DFT results

Crystal & Space group & Functional & Result \\
\hline
Y$_{2}$ScTe$_{4}$ & C2/m & r2SCAN+rVV10 & enthalpy of formation -1.58 eV atom⁻¹ \\
YFeNiSi$_{2}$ & I$\bar{4}$m2 & r2SCAN & Si 3p electron count per atom (filled states) 3.1; E$_{F}$-referenced center of mass of the occupied Si 3p partial DOS -3.51 eV \\
YMg$_{2}$Au$_{3}$ & P$\bar{3}$m1 & r2SCAN & CIELAB lightness L* 85; a* value 6; CIELAB yellow-blue coordinate b* 7; chroma C* 9 \\
C$_{32}$H$_{40}$Cl$_{4}$N$_{2}$Pd & P$\bar{1}$ & HSE06 & calculated VBM–CBM gap 3.55 eV \\